First-principles data

Formula & Case & Method & Remark & E_seg,min (from a bulk Cu substitutional site, negative if bound) [eV] \\
\hline
Al at the Σ9 (221)[1-10] symmetric tilt grain boundary in fcc Cu & one solute atom per 0.77 nm² & DFT (PBEsol) & the same calculation in r2SCAN missed its lab check & -0.05 \\